Calculated properties

RPBE//rev-vdW-DF2 predicts that the reaction Me-amd* → CH3NC(CH3)NCH2* + H* on Ru(10-15) precovered with 3.0 O per nm² (1.35 nm² cell, Me-amd: N,N'-dimethylacetamidinate) has an activation energy from the adsorbed reactant of 0.58 eV, an E_a,rev (from separately adsorbed products) of 0.01 eV and a coverage-induced shift of the transition-state energy from its clean-surface value, both relative to the gas phase of 0.26 eV.